rev-vdW-DF2//r²SCAN+rVV10 run on clean (111) surface of copper, reaction HfCl4 → HfCl3* + Cl* at a full inhibitor layer of isopropanol (bound by iPrOH → C3H7O* + ½ H2; 3.4 per nm²), in-plane cell area 1.48 nm² (remark: not checked against measurements; includes a rearrangement of the surface; the inhibitors move aside, over an unknown barrier; the top may be a constrained point on the way into the layer) finished: transition-state energy (relative to the separated reactants) = 0.04 eV, shift of the transition-state energy by the inhibitor (inhibited less uninhibited surface, each at its best site) = 0.67 eV
optB88-vdW//r²SCAN+rVV10 run on TiN (100), bare, reaction Mo(CO)6 → Mo(CO)5* + CO* at a full inhibitor layer of butylphosphonic acid (bound by BuPO3H2 → PC4H10O3* + ½ H2; 5.6 per nm²), in-plane cell area 1.78 nm² (remark: not checked against measurements; a surface atom is drawn up, over an unknown barrier; from a constrained structure, not a true saddle; its electronic state is in doubt) finished: transition-state energy (relative to the separated reactants) = 8.45 eV, activation barrier (from the adsorbed state) = 8.87 eV, shift of the transition-state energy by the inhibitor (inhibited less uninhibited surface, each at its best site) = 9.27 eV
HSE06-D3(BJ)//r²SCAN+rVV10 run on amorphous MoO3 with 4.1 OH/nm² (model of the native oxide on Mo), reaction O-H* + Ru(tmm)(CO)3 → O-Ru(CO)3(tmm·H)* (Ru(tmm)(CO)3 = tricarbonyl(trimethylenemethane)ruthenium) at a full inhibitor layer of pyridine (bound by pyridine → C5H4N* + H*; 2.0 per nm²), in-plane cell area 1.46 nm² (remark: not checked against measurements; a structure isn't fully relaxed; from a constrained structure, not a true saddle; one patch of a glass that a learned potential made) finished: transition-state energy (relative to the separated reactants) = 0.35 eV, activation barrier (from the adsorbed state) = 1.30 eV, shift of the transition-state energy by the inhibitor (inhibited less uninhibited surface, each at its best site) = 0.36 eV
rev-vdW-DF2//r²SCAN+rVV10 run on amorphous SiO2 with 4.1 OH per 100 Å² of surface, reaction O-[C6H15Si]* + Ru(EtCp)2 → O-Ru(EtCp)* + [C6H15Si]EtCp (Ru(EtCp)2 = bis(ethylcyclopentadienyl)ruthenium) at a full inhibitor layer of (tert-butyl)(dimethylamino)dimethylsilane (bound by SiMe2(tBu)(NMe2) + H* → SiC6H15* + C2H7N; 2.1 per nm²), in-plane cell area 1.45 nm² (remark: not checked against measurements; from a constrained structure, not a true saddle; one patch of a glass that a learned potential made; the slab has a lower form) finished: transition-state energy (relative to the separated reactants) = 5.36 eV, activation barrier (from the adsorbed state) = 6.13 eV
rev-vdW-DF2//r²SCAN+rVV10 run on clean (0001) surface of cobalt, reaction CoCp2 → C10H9Co* + H* (by C-H scission; CoCp2 = bis(cyclopentadienyl)cobalt) at a full inhibitor layer of butanethiol (bound by BuSH → C4H9S* + ½ H2; 6.1 per nm²), less one molecule per cell,, in-plane cell area 1.47 nm² (remark: not checked against measurements; a higher saddle may lie on the way; an unconfirmed saddle) finished: transition-state energy (relative to the separated reactants) = 0.88 eV, shift of the transition-state energy by the inhibitor (inhibited less uninhibited surface, each at its best site) = 1.93 eV
optB88-vdW//r²SCAN+rVV10 run on bare cubic TaN(100), distorted, reaction Ru(EtCp)(dmpd) → Ru(EtCp)* + dmpd* (Ru(EtCp)(dmpd) = (2,4-dimethylpentadienyl)(ethylcyclopentadienyl)ruthenium), in-plane cell area 1.54 nm² (remark: r2SCAN+rVV10 missed its lab check on barriers; a higher saddle may lie on the way; a structure isn't fully relaxed; an unconfirmed saddle; its electronic state is in doubt; the ideal slab's distortion is peculiar to this cell) finished: transition-state energy (relative to the separated reactants) = -1.32 eV
rev-vdW-DF2//r²SCAN+rVV10 run on W(110), with half a layer of O in threefold hollows (2×1), reaction MoCl5 → MoCl4* + Cl* at a full inhibitor layer of (dimethylamino)trimethylsilane (bound by SiMe3(NMe2) → SiC3H9* + C2H6N*; 1.2 per nm²), less one molecule per cell,, 1.70 nm² cell (remark: not checked against measurements; from a constrained structure, not a true saddle) finished: transition-state energy (relative to the separated reactants) = -2.49 eV, activation barrier (from the adsorbed state) = 0.61 eV
optB88-vdW//r²SCAN+rVV10 run on hydroxylated wurtzite ZnO(0001), with 5.6 bridging OH per nm², reaction Ru(tmm)(CO)3 → RuC7H6O3* (in which the surface's O-H bond parts; Ru(tmm)(CO)3 = tricarbonyl(trimethylenemethane)ruthenium) at a full inhibitor layer of (dimethylamino)trimethylsilane (bound by SiMe3(NMe2) + H* → SiC3H9* + C2H7N; 2.8 per nm²), 1.44 nm² cell (remark: not checked against measurements; the polar slab has an unscreened field) finished: transition-state energy (relative to the separated reactants) = 1.36 eV, activation barrier (from the adsorbed state) = 1.86 eV, reaction energy (from the separated reactants to the adsorbed products) = 1.10 eV
r²SCAN+rVV10 run on clean (0001) surface of ruthenium, reaction Hf(NMe2)4 → C8H23HfN4* + H* (by C-H scission; Hf(NMe2)4 = tetrakis(dimethylamido)hafnium) at a full inhibitor layer of butyltrihydroxysilane (bound by Si(nBu)(OH)3 → SiC4H11O3* + ½ H2; 5.1 per nm²), less one molecule per cell,, in-plane cell area 1.57 nm² (remark: not checked against measurements; from a constrained structure, not a true saddle; the reference layer relaxed to a lower form) finished: transition-state energy (relative to the separated reactants) = 1.64 eV, activation barrier (from the adsorbed state) = 2.27 eV, shift of the transition-state energy by the inhibitor (inhibited less uninhibited surface, each at its best site) = 5.21 eV
optB88-vdW//r²SCAN+rVV10 run on AlN(0001), with NH2 on three in four of the top Al atoms and NH3 on the rest, carrying the product of Ru(PhEt)(Et-chd) → Ru(PhEt)* + Et-chd, reaction Ru(PhEt)* + H2 → Ru(H2)* + PhEt (with the co-reactant's H-H bond parted), in-plane cell area 1.00 nm² (remark: not checked against measurements; a higher saddle may lie on the way; a lower path may exist; the polar slab has an unscreened field; the precursor's own reaction is doubtful) finished: transition-state energy (relative to the separated reactants) = 0.69 eV
rev-vdW-DF2//r²SCAN+rVV10 run on amorphous HfO2 with 6.7 OH per 100 Å² of surface, reaction O-H* + Hf(NMe2)4 → O-Hf(NMe2)3* + HNMe2 (Hf(NMe2)4 = tetrakis(dimethylamido)hafnium) at a full inhibitor layer of benzotriazole (bound by benzotriazole + OH* → C6H4N3* + H2O; 4.2 per nm²), in-plane cell area 1.19 nm² (remark: not checked against measurements; a higher saddle may lie on the way; a surface atom is drawn up, over an unknown barrier; an unconfirmed saddle; one patch of a glass that a learned potential made) finished: transition-state energy (relative to the separated reactants) = 2.51 eV, activation barrier (from the adsorbed state) = 3.23 eV, shift of the transition-state energy by the inhibitor (inhibited less uninhibited surface, each at its best site) = 4.18 eV
optB88-vdW//r²SCAN+rVV10 run on amorphous Al2O3 with 7.2 OH per 100 Å² of surface, reaction O-[C6H12BO2]* + MoCl5 → O-MoCl4* + [C6H12BO2]Cl at a full inhibitor layer of pinacolborane (bound by HBpin + H* → BC6H12O2* + H2; 2.7 per nm²), less one molecule per cell,, in-plane cell area 1.11 nm² (remark: not checked against measurements; an unconfirmed saddle; one patch of a glass that a learned potential made; the slab has a lower form) finished: transition-state energy (relative to the separated reactants) = -0.42 eV, activation barrier (from the adsorbed state) = 0.98 eV
optB88-vdW//r²SCAN+rVV10 run on amorphous RuO2 film on Ru(0001) bearing 3.8 OH/nm² (model of the native oxide on Ru), reaction [C5H7O2]* + Ru(EtCp)2 → EtCp* + [C5H7O2]Ru(EtCp)* (Ru(EtCp)2 = bis(ethylcyclopentadienyl)ruthenium) at a full inhibitor layer of acetylacetone (enol) (bound by Hacac + OH* → C5H7O2* + H2O; 2.5 per nm²), less one molecule per cell,, in-plane cell area 1.57 nm² (remark: not checked against measurements; from a constrained structure, not a true saddle; its electronic state is in doubt; one patch of a glass that a learned potential made) finished: transition-state energy (relative to the separated reactants) = 2.18 eV, activation barrier (from the adsorbed state) = 3.72 eV
r²SCAN+rVV10 run on Si0.5Ge0.5(100), with OH on each dimer's Si and H on its Ge, on alternate sides of the row, reaction Ru(tmm)(CO)3 → Ru(tmm)(CO)2* + CO (Ru(tmm)(CO)3 = tricarbonyl(trimethylenemethane)ruthenium) at a full inhibitor layer of (dimethylamino)trimethylsilane (bound by SiMe3(NMe2) + H* → SiC3H9* + C2H7N; 3.3 per nm²), 1.22 nm² cell (remark: not checked against measurements; from a constrained structure, not a true saddle; one random arrangement of the alloy) finished: transition-state energy (relative to the separated reactants) = 5.77 eV, activation barrier (from the adsorbed state) = 6.25 eV, shift of the transition-state energy by the inhibitor (inhibited less uninhibited surface, each at its best site) = 4.71 eV
r²SCAN+rVV10 run on clean (111) surface of platinum, reaction Hf(NMe2)4 → Hf(NMe2)3* + NMe2* (Hf(NMe2)4 = tetrakis(dimethylamido)hafnium) at a full inhibitor layer of butylphosphonic acid (bound by BuPO3H2 → PC4H10O3* + ½ H2; 4.8 per nm²), in-plane cell area 1.67 nm² (remark: not checked against measurements; a surface atom is drawn up, over an unknown barrier; from a constrained structure, not a true saddle; the inhibitors move aside, over an unknown barrier) finished: transition-state energy (relative to the separated reactants) = 2.58 eV, activation barrier (from the adsorbed state) = 3.77 eV, shift of the transition-state energy by the inhibitor (inhibited less uninhibited surface, each at its best site) = 5.96 eV
rev-vdW-DF2//r²SCAN+rVV10 run on clean (110) surface of molybdenum, reaction [C6H5N]H* + Mo(MeCp)(CO)2(NO) → [C6H5N]Mo(CO)2(NO)* + MeCpH (Mo(MeCp)(CO)2(NO) = dicarbonyl(methylcyclopentadienyl)(nitrosyl)molybdenum) at a full inhibitor layer of aniline (bound by aniline → C6H6N* + ½ H2; 2.6 per nm²), in-plane cell area 1.54 nm² (remark: not checked against measurements; from a constrained structure, not a true saddle; the true top may be higher) finished: transition-state energy (relative to the separated reactants) = 2.19 eV, activation barrier (from the adsorbed state) = 2.81 eV
optB88-vdW//r²SCAN+rVV10 run on Si(110), with one H on each top Si atom, reaction Si-H* + RuO4 → Si-(RuO4·H)*, 1.25 nm² cell (remark: r2SCAN+rVV10 missed its lab check on barriers; a lower path may exist) finished: transition-state energy (relative to the separated reactants) = -0.28 eV
HSE06-D3(BJ)//r²SCAN+rVV10 run on hydroxylated m-ZrO2(-111) with 4.5 × 10¹⁴ bridging OH/cm², reaction O-H* + MoO2Cl2 → O-MoO2Cl* + HCl at a full inhibitor layer of butanethiol (bound by BuSH + OH* → C4H9S* + H2O; 3.0 per nm²), in-plane cell area 1.33 nm² (remark: not checked against measurements; from a constrained structure, not a true saddle; the products lie above the transition state) finished: transition-state energy (relative to the separated reactants) = -1.30 eV, shift of the transition-state energy by the inhibitor (inhibited less uninhibited surface, each at its best site) = 1.03 eV
RPBE//r²SCAN+rVV10 run on bare NiSi(010) slab cut from the Pnma cell with b as its shortest edge, reaction Ru(dmbd)(CO)3 → Ru(dmbd)(CO)2* + CO* (Ru(dmbd)(CO)3 = tricarbonyl(2,3-dimethylbutadiene)ruthenium), in-plane cell area 1.13 nm² (remark: r2SCAN+rVV10 missed its lab check on barriers; the slab has a lower form) finished: transition-state energy (relative to the separated reactants) = 0.58 eV
rev-vdW-DF2//r²SCAN+rVV10 run on amorphous InGaZnO4 with 6.9 OH per 100 Å² of surface, reaction O-H* + MoOCl4 → O-MoOCl3* + HCl, in-plane cell area 1.16 nm² (remark: r2SCAN+rVV10 missed its lab check on barriers; a higher saddle may lie on the way; an unconfirmed saddle; one patch of a glass that a learned potential made; the slab has a lower form) finished: transition-state energy (relative to the separated reactants) = -0.54 eV
optB88-vdW//r²SCAN+rVV10 run on clean (111) surface of rhodium, reaction [C4H9S]* + Hf(NMe2)4 → NMe2* + [C4H9S]Hf(NMe2)3 (Hf(NMe2)4 = tetrakis(dimethylamido)hafnium) at a full inhibitor layer of butanethiol (bound by BuSH → C4H9S* + ½ H2; 7.0 per nm²), in-plane cell area 0.99 nm² (remark: not checked against measurements; a surface atom is drawn up, over an unknown barrier; an inhibitor lifts off the surface, over an unknown barrier; from a constrained structure, not a true saddle; its electronic state is in doubt; r2SCAN+rVV10's magnetism here may be an artefact) finished: transition-state energy (relative to the separated reactants) = 2.71 eV, activation barrier (from the adsorbed state) = 3.45 eV
r²SCAN+rVV10 run on wurtzite CoO(0001) with 5.7 bridging OH per nm² (a model of cobalt's native oxide), reaction O-H* + Mo(cht)(CO)3 → O-Mo(CO)3(cht·H)* (Mo(cht)(CO)3 = tricarbonyl(cycloheptatriene)molybdenum), 1.40 nm² cell (remark: this method missed its lab check on barriers) finished: transition-state energy (relative to the separated reactants) = -0.13 eV
r²SCAN+rVV10 run on hydroxylated hexagonal La2O3(0001) (10.0 OH/nm²), reaction [C4H9S]* + MoO2Cl2 → Cl* + [C4H9S]MoO2Cl at a full inhibitor layer of butanethiol (bound by BuSH + OH* → C4H9S* + H2O; 5.8 per nm²), less one molecule per cell,, in-plane cell area 1.20 nm² (remark: not checked against measurements; from a constrained structure, not a true saddle; other bonds change too; the products lie above the transition state; the slab has a lower form; the surface has many forms, and lower ones may exist) finished: transition-state energy (relative to the separated reactants) = -0.51 eV